| compound | symmetry | case | method | remark | result | expt. |
|---|---|---|---|---|---|---|
| orthorhombic Na<sub>3</sub>PTe<sub>4</sub> | Pmn2<sub>1</sub> | - | M06 | - | calculated electronic band gap 2.31 eV | - |
| RbGaHf2O6 | P4/mmm | - | PBEsol | - | isotropic shear modulus μ (Hill approximation) 82.25 GPa; E<sub>VRH</sub> 209.6 GPa; elastic modulus C<sub>11</sub> 303.4 GPa; elastic modulus C<sub>12</sub> 104.7 GPa; elastic modulus C<sub>13</sub> 46.45 GPa | - |
| Cs2LiNF6 | Fm-3m | at 3 GPa | EV93 | - | electron effective mass 1.99 m₀ | - |
| triclinic Ni<sub>3</sub>CoTi<sub>4</sub> | P-1 | ordered, space group P-1, 50% unlike pairs | vdW-DF3-opt2 | - | N(E) within ~0.4 eV of E<sub>F</sub> 0.847 states/eV per atom | - |
| rhombohedral ZrSe<sub>2</sub> | R-3m | - | PET-OMat-S+D3(BJ) (machine-learned potential) | - | V/N 25.1 Å³ per atom | - |
| Sn3Zn3Se5Te | P3m1 | - | BLYP | doubtful: it includes the strain energy of another functional's geometry | formation enthalpy -0.44 eV/atom | - |
| DyRu2BP | Cmcm | -1.5% biaxial strain in the (001) plane | MACE-MPA-0 (machine-learned potential) | - | strain energy 6.903 meV per atom; mean biaxial stress (tension positive) -4.954 GPa | - |
| monoclinic Ti<sub>2</sub>TaHfO<sub>8</sub> | C2/m | +4.5% isotropic strain within the (001) plane | CHGNet 0.3.0 (machine-learned potential) | - | V/N 11.9 Å³ per atom | - |
| MnAl | P4/mmm | - | PBEsol+SOC | - | N(E) within ~0.2 eV of E<sub>F</sub> 0.544 states/eV per atom; maximum site-projected spin moment 2.258 μ_B; largest absolute orbital contribution to an atom's magnetic moment 0.030 μ_B | MnAl (τ, P4/mmm): ordered moment = 1.94 μB (for Mn) |
| monoclinic Ta<sub>2</sub>BaSe<sub>2</sub>S<sub>4</sub> | Cm | 2 GPa | PBEsol | - | orientationally averaged effective hole mass (harmonic average) 0.360 m₀ | - |
| tetragonal Fe<sub>2</sub>Pr<sub>2</sub>O<sub>3</sub>Se<sub>2</sub> | I4/mmm | - | PBEsol+DMFT | - | largest long-lived d-shell local moment in the paramagnetic state 3.744 μ_B; largest instantaneous d-shell magnetic moment 3.783 μ_B | - |
| tetragonal CoIrSr<sub>2</sub>Si<sub>2</sub> | P-4m2 | - | PBEsol | - | calculated electronic band gap 0.00 eV | - |